Within detailed balance with unit sticking on r²SCAN+rVV10//rev-vdW-DF2, surface-bound SiBrCl3 on silicon-terminated Mo3Si(110) (remark: the same calculation in rev-vdW-DF2 missed its lab check on binding energies; an adsorbed state has a lower form, perhaps behind a barrier) is found to have a log10 of the desorption rate constant in s⁻¹ at 200 °C of 11.3, a log10 of the desorption rate constant in s⁻¹ at 300 °C of 12.1 and a log10 of the desorption rate constant in s⁻¹ at 400 °C of 12.7. Within harmonic transition-state theory on rev-vdW-DF2, bond cleavage in Ta(NH)F* yielding TaNF* + H* on ε-TaN(10-11) terminated by N atoms (remark: this method missed its lab check on barriers) is found to have a log10 of the forward rate coefficient in s⁻¹ at 200 °C of 6.7, a log10 of the forward rate coefficient in s⁻¹ at 300 °C of 7.8, a log10 of the forward rate coefficient in s⁻¹ at 400 °C of 8.5 and a log10 of the reverse rate coefficient in s⁻¹ per surface site at 300 °C, for unit coverages of the reacting species of 0.5.